{"formula": "w-AlN", "case": "Os_Al defect, net magnetization 0 μB (q = +1), 1 μB (q = 0)", "xc": "DD-r2SCAN", "mass-weighted atomic displacement between the relaxed +1 and 0 charge states [amu^½ Å]": 1.42, "maximum displacement of any atom between the q = +1 and q = 0 geometries [Å]": 0.14}
{"formula": "TiSi", "sg": "Pnma", "case": "Y_Si defect, chemical potentials bounded by the elemental phases or spontaneous vacancy formation, competing compounds not considered", "xc": "RPBE on r2SCAN geometries", "remark": "not checked against measurements", "solution energy of Y under Ti-rich conditions, relative to bulk Y [eV]": 3.02, "solution energy of Y under Si-rich conditions, relative to bulk Y [eV]": 4.50}
{"formula": "reaction Al(N(CH3)2)2(Me-amd)* → Al(N(CH3)2)(Me-amd)* + N(CH3)2* on Al/Cu-terminated θ-CuAl2(101)", "case": "Me-amd: N,N'-dimethylacetamidinate", "xc": "r2SCAN+rVV10//rev-vdW-DF2", "remark": "the same calculation in rev-vdW-DF2 missed its lab check", "reaction barrier measured from the adsorbed reactant [eV]": 0.62, "transition-state energy referenced to the vapour-phase reactant [eV]": -1.92}
{"formula": "a-Ga-Zn-O (cation ratio Ga:Zn = 5:1)", "case": "Ga atom (bonded to 4 O; to 5 O without the defect; 3.87 Å from the defect) at an O vacancy (charge +2; the missing O was bonded to 2 Ga and 1 Zn; nearest metals Ga at 1.8 Å, Zn at 2.4 Å, Ga at 2.5 Å, Ga at 3.2 Å and Ga at 3.5 Å)", "xc": "HSE06 on r2SCAN geometries", "remark": "such values missed their lab check; a learned potential made the glass; the sign means little, as η is near 1", "NQCC C_Q for Ga-71 [MHz]": -25.9}